Formula & Case & Functional & Remark & Result \\
\hline
gaseous MoO2(NH2)2 & name: diamidodioxomolybdenum & binary-encounter-Bethe (BEB) theory on G0W0 levels//ωB97X-D3(BJ) & not checked against measurements & maximum total electron-impact ionization cross section 13.3 Å²; electron energy at which the ionization cross section peaks 85 eV \\
gaseous WOCl & name: chlorooxotungsten & binary-encounter-Bethe (BEB) theory on G0W0 levels//ωB97X-D3(BJ) & not checked against measurements & maximum total electron-impact ionization cross section 10.1 Å²; electron energy at which the ionization cross section peaks 74 eV \\
gaseous TiF4(C2H4) & name: (ethylene)tetrafluorotitanium & binary-encounter-Bethe (BEB) theory on G0W0 levels//ωB97X-D3(BJ) & not checked against measurements & maximum total electron-impact ionization cross section 12.9 Å²; electron energy at which the ionization cross section peaks 100 eV \\
gaseous InCl2(OCH2CF3) & name: dichloro(2,2,2-trifluoroethoxo)indium & binary-encounter-Bethe (BEB) theory on Hartree-Fock orbitals with an ωB97M-V threshold & this method missed its lab check & maximum total electron-impact ionization cross section 16.4 Å² \\